Computed values

LDA predicts that TiSiO4 [Cmmm] has a hole eff. mass (directional harmonic avg.) of 1.661 m0.
LDA gives Mo1 Se2 Te2 W1 [P-6m2] (+1% biaxial strain in the (0001) plane) (remark: doubtful) a hole eff. mass (directional harmonic avg.) of 0.966 m0.
PBEsol predicts that Ag1 As1 Hg1 S3 [Cc] (-4.5% biaxial strain in the (001) plane) has a hole eff. mass (directional harmonic avg.) of 0.771 m0, a strain energy of 21.63 meV atom⁻¹ and a mean in-plane normal stress in the tension-positive convention of -3.395 GPa.
r2SCAN gives Al5 Ga1 P6 [P3m1] (on the lattice of GaAl5As6) a hole eff. mass (directional harmonic avg.) of 0.322 m0.
PBEsol gives magnesium niobate [P4₂/mnm] (-1.5% biaxial strain in the (001) plane) a hole eff. mass (directional harmonic avg.) of 1.806 m0, a strain energy of 5.395 meV atom⁻¹ and a mean in-plane normal stress in the tension-positive convention of -4.805 GPa.
PBEsol gives Mo1 O12 W3 [Amm2] (-1% uniaxial strain along [100]) (remark: doubtful) a hole eff. mass (directional harmonic avg.) of 1.626 m0.
PBE predicts that a 2D slab of Bi2 In3 Sb2 Sc1 Te12 (+3% biaxial strain in its plane) (remark: doubtful: the gap is so narrow that the bands may be inverted) has a hole eff. mass (directional harmonic avg.) of 0.582 m0.
r2SCAN predicts that CdSnO3 [C2/m] (+2.4% uniaxial strain along [010], other dimensions held) (remark: doubtful) has a hole eff. mass (directional harmonic avg.) of 2.462 m0.
PBE gives tetragonal perovskite lead titanate a hole eff. mass (directional harmonic avg.) of 0.598 m0.
PBEsol gives In3AlP2As2 [Cm] (+1.5% biaxial strain in the (100) plane) a hole eff. mass (directional harmonic avg.) of 0.104 m0, a strain energy of 4.384 meV atom⁻¹ and a mean in-plane normal stress in the tension-positive convention of 1.978 GPa.
PBE+D3(BJ) predicts that α-sodium disulfide (+0.8% biaxial strain in the (0001) plane) has a hole eff. mass (directional harmonic avg.) of 1.086 m0.
TPSS gives Mg5 O7 Zn2 [C2/m] (+3% biaxial strain in the (100) plane) a hole eff. mass (directional harmonic avg.) of 1.429 m0.
PBEsol predicts that lanthanum scandate [P3m1] has a hole eff. mass (directional harmonic avg.) of 1.987 m0.
PBEsol gives In1 O6 Sr2 Ta1 [Fm-3m] (remark: doubtful) a hole eff. mass (directional harmonic avg.) of 1.257 m0.
r2SCAN predicts that Mg3GaAlO6 [R3m] (+0.5% uniaxial strain along [0001]) (remark: doubtful) has a hole eff. mass (directional harmonic avg.) of 3.091 m0.
r2SCAN gives a sheet of Sb2Se2Te (+2.25% uniaxial strain in its plane, at right angles to a shortest lattice vector, other dimensions held) a hole eff. mass (directional harmonic avg.) of 0.695 m0, a strain energy of 3.047 meV atom⁻¹ and a σ_2D (uniaxial, tensile positive) of 1.480 N/m.
PBE gives C5 Ge1 Si4 [R3m] a hole eff. mass (directional harmonic avg.) of 0.593 m0.
PBEsol predicts that HfGe4SiN8 [C2/m] (-1.5% uniaxial strain along [001]) has a hole eff. mass (directional harmonic avg.) of 0.467 m0, a strain energy of 3.141 meV atom⁻¹ and a stress along the uniaxial loading direction (positive for tension) of -6.080 GPa.
PBE+D3(BJ) predicts that Ga4Te2SeS [P3m1] has a hole eff. mass (directional harmonic avg.) of 0.218 m0.
PBEsol gives Ge1 Mg2 N4 Sn1 [Pc] (-2% uniaxial strain along [001]) a hole eff. mass (directional harmonic avg.) of 0.507 m0, a strain energy of 2.971 meV atom⁻¹ and a stress along the uniaxial loading direction (positive for tension) of -3.570 GPa.
LDA predicts that In1 N5 Sc3 Y1 [Cm] (+1.2% uniaxial strain along [010]) has a hole eff. mass (directional harmonic avg.) of 0.582 m0, a strain energy of 1.774 meV atom⁻¹ and a stress along the uniaxial loading direction (positive for tension) of 4.185 GPa.
PBEsol gives O6 Sn2 Ti1 Zr1 [P4/mmm] a hole eff. mass (directional harmonic avg.) of 0.339 m0.
WC gives C2 Nb1 Tl1 [P6₃mc] (remark: doubtful: the gap is so narrow that the bands may be inverted) a hole eff. mass (directional harmonic avg.) of 0.675 m0.
vdW-DF gives HgGe2Br6 [P-3m1] (remark: doubtful) a hole eff. mass (directional harmonic avg.) of 1.809 m0.